Simulation summary

UCaSr₂As₄ [P2/m] by r2SCAN+rVV10 → magnetization M 0.00 μB/atom
Mo₂CuCaBa₂F₁₄ [C2/c] by r2SCAN+U → magnetization M 0.25 μB/atom
NpFeSrO₅ [C2/c] by r2SCAN+U → magnetization M 0.62 μB/atom
La₁₀Ge₃Sb₃ [P6̄2m] by r2SCAN → magnetization M 0.40 μB/atom
PuLi₂Se₃ [C2/m] by r2SCAN → magnetization M 0.00 μB/atom
CeCsSe₂ [P6₃/mmc] by r2SCAN+rVV10 → magnetization M 0.00 μB/atom
Sc₂Y [Cm] by r2SCAN → magnetization M 0.68 μB/atom
B20 FeGe [P2₁3] by r2SCAN → magnetization M 0.00 μB/atom [observed: saturation moment per atom 0.5 μB (B20, bulk, field-saturated helimagnet)]
Ce3AsS5Cl2 [Cc] by r2SCAN → magnetization M 0.27 μB/atom
Ga₃PdY₄ [Pmm2] by r2SCAN → magnetization M 0.04 μB/atom
CaCrO3 [C2/c] by r2SCAN+U → magnetization M 0.00 μB/atom
Cu₆Ni₅ [C2/m] by r2SCAN → magnetization M 0.17 μB/atom
Cs5PtBi2 [R-3m] by r2SCAN+rVV10 → magnetization M 0.00 μB/atom
Ba5ScTi4O15 [Cm] by r2SCAN → magnetization M 0.04 μB/atom
ZnMn₆GeN₂ [P4/mmm] by r2SCAN → magnetization M 0.01 μB/atom
TlCeCdTe3 [Cmcm] by r2SCAN+rVV10 → magnetization M 0.00 μB/atom
NpCoBa₂O₆ [Fm3̄m] by r2SCAN+U → magnetization M 0.40 μB/atom
LaCo [P63/mmc] by r2SCAN → magnetization M 0.00 μB/atom
FeCu₃Rb₂F₁₂ [P1] by r2SCAN+U → magnetization M 0.00 μB/atom
Pt₆PdNi₂ [C2/m] by r2SCAN → magnetization M 0.00 μB/atom
Zn₈La₃ [Immm] by r2SCAN → magnetization M 0.14 μB/atom
FeK₂F₄ [I4/mmm] by r2SCAN+U → magnetization M 0.00 μB/atom
Pt₆Ni₅As [Immm] by r2SCAN → magnetization M 0.48 μB/atom
YScNpO6 [P-31c] by r2SCAN+U → magnetization M 0.11 μB/atom